With DFT-r2SCAN, we obtain for TaNb6Mo5 in Cmmm an interband ε2 (3 eV) of 21 and an interband ε2 (5 eV) of 21. Calculations on CaCuSn3 in Cmmm with DFT-r2SCAN yield an interband ε2 (0.5 eV) of 81, an interband ε2 (0.75 eV) of 40, an interband ε2 (1 eV) of 30, an interband ε2 (1.25 eV) of 22, an interband ε2 (1.5 eV) of 23 and an interband ε2 (2 eV) of 23. Calculations on La3Ni2Ge4 in C2/m with DFT-r2SCAN yield an interband ε2 (0.5 eV) of 42, an interband ε2 (0.75 eV) of 40, an interband ε2 (1 eV) of 30, an interband ε2 (1.25 eV) of 17, an interband ε2 (1.5 eV) of 15 and an interband ε2 (2 eV) of 13. With DFT-r2SCAN, we obtain for BaPd2InSi in P4/nmm an interband ε2 (3 eV) of 6.7 and an interband ε2 (5 eV) of 6.0. With DFT-r2SCAN, we obtain for LaIn in Cmcm an interband ε2 (0.5 eV) of 28, an interband ε2 (0.75 eV) of 33, an interband ε2 (1 eV) of 26, an interband ε2 (1.25 eV) of 19, an interband ε2 (1.5 eV) of 21 and an interband ε2 (2 eV) of 20. With DFT-r2SCAN, we obtain for Ti6Nb2Mo in P-3m1 an interband ε2 (3 eV) of 17 and an interband ε2 (5 eV) of 9.7. With DFT-r2SCAN, we obtain for CaPd3PtB in P6/mmm an interband ε2 (0.5 eV) of 48, an interband ε2 (0.75 eV) of 38, an interband ε2 (1 eV) of 30, an interband ε2 (1.25 eV) of 24, an interband ε2 (1.5 eV) of 24 and an interband ε2 (2 eV) of 18. Calculations on Li2BaCd2Ge2 in R-3m with DFT-r2SCAN yield an interband ε2 (0.5 eV) of 7.8, an interband ε2 (0.75 eV) of 11, an interband ε2 (1 eV) of 12, an interband ε2 (1.25 eV) of 12, an interband ε2 (1.5 eV) of 14 and an interband ε2 (2 eV) of 16. With DFT-r2SCAN, we obtain for Pu5Os3 in I4/mcm an interband ε2 (0.5 eV) of 109, an interband ε2 (0.75 eV) of 73, an interband ε2 (1 eV) of 53, an interband ε2 (1.25 eV) of 43, an interband ε2 (1.5 eV) of 36 and an interband ε2 (2 eV) of 28. Calculations on ZnAl5 in Amm2 with DFT-r2SCAN yield an interband ε2 (3 eV) of 4.0 and an interband ε2 (5 eV) of 0.98. Calculations on Hf6CO in P-31c with DFT-r2SCAN yield an interband ε2 (0.5 eV) of 52, an interband ε2 (0.75 eV) of 50, an interband ε2 (1 eV) of 30, an interband ε2 (1.25 eV) of 25, an interband ε2 (1.5 eV) of 22 and an interband ε2 (2 eV) of 18. Calculations on CaMg4Ag2 in P4_2/mnm with DFT-r2SCAN yield an interband ε2 (3 eV) of 3.8 and an interband ε2 (5 eV) of 2.2. With DFT-r2SCAN, we obtain for Cr2CoRh in Pmmm an interband ε2 (3 eV) of 22 and an interband ε2 (5 eV) of 8.0. Calculations on Ru2InP in Pmmn with DFT-r2SCAN yield an interband ε2 (3 eV) of 17 and an interband ε2 (5 eV) of 11. Calculations on Rh2GaB2 in I4/mmm with DFT-r2SCAN yield an interband ε2 (3 eV) of 14 and an interband ε2 (5 eV) of 11. Calculations on Cu8AuZn4 in Pmm2 with DFT-r2SCAN yield an interband ε2 (3 eV) of 8.0 and an interband ε2 (5 eV) of 5.7. Calculations on ordered Zr0.8Ti0.2Fe in P4/mmm with DFT-r2SCAN yield an interband ε2 (3 eV) of 17 and an interband ε2 (5 eV) of 11. With DFT-r2SCAN, we obtain for PdPt2Sn4 in C2/m an interband ε2 (0.5 eV) of 70, an interband ε2 (0.75 eV) of 55, an interband ε2 (1 eV) of 36, an interband ε2 (1.25 eV) of 29, an interband ε2 (1.5 eV) of 25 and an interband ε2 (2 eV) of 21. Calculations on neodymium tritelluride in Cmcm with r2SCAN+rVV10 yield an interband ε2 (3 eV) of 7.6 and an interband ε2 (5 eV) of 9.6. Calculations on Sc3Pt4 in R-3 with DFT-r2SCAN yield an interband ε2 (0.5 eV) of 104, an interband ε2 (0.75 eV) of 68, an interband ε2 (1 eV) of 49, an interband ε2 (1.25 eV) of 34, an interband ε2 (1.5 eV) of 23 and an interband ε2 (2 eV) of 19. With DFT-r2SCAN, we obtain for LiMg2Ag in Fm-3m an interband ε2 (3 eV) of 13 and an interband ε2 (5 eV) of 1.6. Calculations on NiPtO2 in R-3m with r2SCAN+U yield an interband ε2 (3 eV) of 4.7 and an interband ε2 (5 eV) of 4.7. Calculations on Sc2Rh2O7 in Fd-3m with DFT-r2SCAN yield an interband ε2 (3 eV) of 1.9 and an interband ε2 (5 eV) of 8.0. Calculations on BaSrPdAg in F-43m with DFT-r2SCAN yield an interband ε2 (0.5 eV) of 20, an interband ε2 (0.75 eV) of 5.3, an interband ε2 (1 eV) of 2.6, an interband ε2 (1.25 eV) of 4.6, an interband ε2 (1.5 eV) of 14 and an interband ε2 (2 eV) of 13.